First-principles data

[vdW-DF3-opt1] ordered Ga₀.₂Al₀.₈As₀.₂Sb₀.₈(010) surface (Imm2), 10.7 Å thick film (remark: doubtful: it includes the strain energy of another functional's geometry): surface formation energy = 0.7 J/m²
[WC] NiRh₄ (R-3m): magnetic moment per atom = 0.2 Bohr magnetons per atom